compound; space group; case; theory; remark; energy of substitution [eV]
purple plague (AuAl2); Fm-3m; Li substituting for Al, 1 in 32; PET-MAD-S 1.6 (machine-learned potential); -; 0.28
wurtzite ZnS; P63mc; hafnium-for-zinc substitution, 1 in 18; vdW-DF2; -; 1.20
BaAg2SiSTe3; P1; oxygen-for-sulfur substitution, 1 in 4; HSE06 hybrid DFT; doubtful: it includes the strain energy of another functional's geometry; -1.84
CaCdPH; P63mc; lutetium-for-calcium substitution, 1 in 8; optB88-vdW; doubtful: it includes the strain energy of another functional's geometry; 1.10
Mg2SeTe; R3m; sulfur-for-selenium substitution, 1 in 16; PET-OMat-S (machine-learned potential); -; -0.18
MgLa2Zn3Al4; C222; tin-for-aluminum substitution (site 1 of 3), 1 in 12; SevenNet-0 (machine-learned potential); -; -0.06
TiZn; P4/mmm; tantalum-for-titanium substitution, 1 in 16; rVV10; doubtful: it includes the strain energy of another functional's geometry; 0.43
HfRhGe; P31m; zinc-for-germanium substitution (next to 3 Hf and 6 Rh), 1 in 9; DFT (PBEsol); -; 0.73
keatite (SiO2); -; zinc-for-silicon substitution (site 1 of 2), 1 in 12; HSE06 hybrid DFT; -; 9.81
Sn2Ge5Se2Te5; Cm; sulfur-for-selenium substitution (next to 6 Ge), 1 in 6; DFT (PBEsol); -; 0.03
chalcopyrite MgGeP2; -; palladium-for-germanium substitution, 1 in 10; DFT-LDA; doubtful: it includes the strain energy of another functional's geometry; 1.67
HfGa2-type TiAl2; -; germanium-for-aluminum substitution (next to 6 Al and 6 Ti), 1 in 16; mBEEF; doubtful: it includes the strain energy of another functional's geometry; 0.13
chalcopyrite ZnSnP2; I-42d; erbium-for-tin substitution, 1 in 8; PET-OMat-S (machine-learned potential); -; -0.98
spinel ZnGa2O4; Fd-3m; iridium-for-zinc substitution, 1 in 4; r2SCAN meta-GGA; -; 6.09
TiVRu; I4mm; tungsten-for-titanium substitution, 1 in 9; DFT (PBEsol); -; 0.77
Y2IrPt3Al4; P-4m2; gallium-for-aluminum substitution (site 1 of 3), 1 in 16; DFT (PBEsol); -; 0.36
trirutile MgBi2O6; -; gallium-for-magnesium substitution, 1 in 4; rVV10; doubtful: it includes the strain energy of another functional's geometry; 1.11
CaMgRuH6; F-43m; iron-for-ruthenium substitution, 1 in 4; DFT-LDA; -; 0.22
InAl3PAs3; Pmm2; zinc-for-indium substitution, 1 in 4; r2SCAN+rVV10; -; 0.72
Cd2ZnSSe2; P3m1; aluminum-for-zinc substitution, 1 in 4; DFT (PBEsol); -; 0.46
In4Ga3Sb7; R3; sulfur-for-antimony substitution (site 2 of 3), 1 in 14; PET-MAD-S 1.6 (machine-learned potential); -; -0.17
BaPdAuGe2; Cmme; strontium-for-barium substitution, 1 in 6; r2SCAN+SOC; doubtful: it includes the strain energy of another functional's geometry; -0.07
RbAuTe; P63/mmc; potassium-for-rubidium substitution, 1 in 8; DFT-LDA; doubtful: it includes the strain energy of another functional's geometry; 0.03
rock-salt SnSe; Fm-3m; Li substituting for Sn, 1 in 16; optB86b-vdW; doubtful: it includes the strain energy of another functional's geometry; -1.08
Ni4AuS8; F-43m; iron-for-gold substitution, 1 in 4; DFT (PBEsol); -; -1.59
Mg3La4Y; P4/mmm; strontium-for-yttrium substitution, 1 in 4; r2SCAN+D3(BJ)-ATM; -; 0.43
Nb5Te4; I4/m; Ir substituting for Nb (7-fold site), 1 in 15; rev-vdW-DF2; doubtful: it includes the strain energy of another functional's geometry; 0.92
Mg2Sn2PAs3; C2; sulfur-for-phosphorus substitution, 1 in 4; PET-OMat-S (machine-learned potential); -; -0.69
V6GeSb; Pm-3; zinc-for-germanium substitution, 1 in 4; HSE06 hybrid DFT; -; 2.45
ScAuZnIn; F-43m; mercury-for-zinc substitution, 1 in 8; DFT (PBEsol); -; 0.03
SrTiO3; Imma; antimony-for-titanium substitution, 1 in 6; r2SCAN meta-GGA; -; 6.50
V2HfTa2C5; R3m; silicon-for-carbon substitution (next to 3 Hf and 3 Ta), 1 in 20; HSE06 hybrid DFT; -; 4.47